orthorhombic BiZr in Cmcm / r²SCAN / states at Fermi level with spin-orbit coupling: 0.61 per eV per atom
tetragonal Ag₂CrO₄ (silver(I) chromate) in I-42m / r²SCAN / hole mass (in the ab plane): 4.0 m_e / hole mass (along c): 1.4 m_e